DFT results

Task: estimate the r²SCAN result for an atomically thin sheet of Ta2WS6.
Answer: D(E) averaged from about 0.4 eV below to about 0.4 eV above EF 0.478 states/eV per atom

Task: estimate the GGA-PBEsol result for CeMg2Si2-type BaPd2As2.
Answer: D(E) averaged from about 0.4 eV below to about 0.4 eV above EF 0.527 states/eV per atom

Q: What does r²SCAN give for NbH (I4/mmm)?
A: The D(E) averaged from about 0.4 eV below to about 0.4 eV above EF is 0.421 states/eV per atom.

Q: What does GGA-PBE give for Ta3V (Fm-3m)?
A: The D(E) averaged from about 0.4 eV below to about 0.4 eV above EF is 1.401 states/eV per atom.

Q: What does r2SCAN+rVV10 give for W3VS8 (P-6m2)?
A: The D(E) averaged from about 0.4 eV below to about 0.4 eV above EF is 0.104 states/eV per atom, the spin polarisation in the vicinity of the Fermi level is -40.24 % and the largest on-site spin moment is 0.967 μB.

Q: What does GGA-PBEsol give for Zn at the Mn position (Zn_Mn) in half-Heusler MnPtSn (1 in 8)?
A: The D(E) averaged from about 0.4 eV below to about 0.4 eV above EF is 0.547 states/eV per atom, the spin polarisation in the vicinity of the Fermi level is -15.16 %, the total magnetic moment per cell is 25.56 μB and the largest on-site spin moment is 3.652 μB.

Q: What does AM05 give for In at the Cd position (In_Cd) in Li2CdPd (Fm-3m) (25% In) (remark: doubtful)?
A: The D(E) averaged from about 0.4 eV below to about 0.4 eV above EF is 0.285 states/eV per atom.

Task: estimate the WC result for VCo2Sn (Fm-3m) (remark: doubtful).
Answer: D(E) averaged from about 0.4 eV below to about 0.4 eV above EF 0.907 states/eV per atom and spin polarisation in the vicinity of the Fermi level 48.10 %

Task: estimate the GGA-PBE result for neutral In on the Li site (In_Li) in Li2LuIn (Fm-3m) (32-atom cell).
Answer: D(E) averaged from about 0.4 eV below to about 0.4 eV above EF 0.276 states/eV per atom

Q: What does r2SCAN+rVV10 give for Nb at the Al position (Nb_Al) in full-Heusler TiAlRu2 (25% Nb) (remark: doubtful)?
A: The D(E) averaged from about 0.4 eV below to about 0.4 eV above EF is 0.393 states/eV per atom.

Q: What does GGA-PBEsol give for KNi2Se2 (I4/mmm)?
A: The D(E) averaged from about 0.4 eV below to about 0.4 eV above EF is 1.090 states/eV per atom.

Q: What does GGA-PBEsol give for TaWN2 (Pmm2)?
A: The D(E) averaged from about 0.4 eV below to about 0.4 eV above EF is 0.382 states/eV per atom.

Q: What does GGA-PBEsol give for Se substituting for S in TaNbS8 (P422) (12.5% Se)?
A: The D(E) averaged from about 0.4 eV below to about 0.4 eV above EF is 0.241 states/eV per atom.

Q: What does r²SCAN give for As at the P position (As_P) (6-fold site) in TiCrP (P-62m) (11.1% As)?
A: The D(E) averaged from about 0.4 eV below to about 0.4 eV above EF is 0.615 states/eV per atom.

Task: estimate the GGA-PBE result for CoPtNi2Si4 (P21/m).
Answer: D(E) averaged from about 0.4 eV below to about 0.4 eV above EF 0.311 states/eV per atom

Q: What does GGA-PBE give for Ge at the Al position (Ge_Al) in NiCuAl (P3m1) (11.1% Ge)?
A: The D(E) averaged from about 0.4 eV below to about 0.4 eV above EF is 0.585 states/eV per atom.

Q: What does GGA-PBEsol give for a neutral N interstitial in Ti3CN2 (P-3m1) (24-atom cell)?
A: The D(E) averaged from about 0.4 eV below to about 0.4 eV above EF is 0.330 states/eV per atom.

Q: What does revTPSS give for YTaW4 (F-43m)?
A: The D(E) averaged from about 0.4 eV below to about 0.4 eV above EF is 0.471 states/eV per atom.

Task: estimate the GGA-PBE result for In at the Sn position (In_Sn) (site 1 of 4) in ordered Sn0.5Ge0.125Si0.375 (R3m) (under +1% of biaxial strain in the (0001) plane, 25% In).
Answer: D(E) averaged from about 0.4 eV below to about 0.4 eV above EF 0.243 states/eV per atom

Q: What does r2SCAN+rVV10 give for Re3MoO12 (P4/mmm)?
A: The D(E) averaged from about 0.4 eV below to about 0.4 eV above EF is 0.203 states/eV per atom.

Task: estimate the GGA-PBEsol result for N at the O position (N_O) in AuInO2 (R-3m) (25% N).
Answer: D(E) averaged from about 0.4 eV below to about 0.4 eV above EF 0.453 states/eV per atom

Task: estimate the r²SCAN result for Ir at the Os position (Ir_Os) in ThOs2B2 (Fddd) (25% Ir).
Answer: D(E) averaged from about 0.4 eV below to about 0.4 eV above EF 0.407 states/eV per atom

Q: What does DFT-LDA give for Sc at the Zr position (Sc_Zr) in ZrCo2 (Fd-3m) (1 in 8)?
A: The D(E) averaged from about 0.4 eV below to about 0.4 eV above EF is 1.183 states/eV per atom.

Q: What does GGA-PBEsol give for Cu at the Co position (Cu_Co) in CsCo2As2 (I4/mmm) (1 in 10)?
A: The D(E) averaged from about 0.4 eV below to about 0.4 eV above EF is 0.622 states/eV per atom.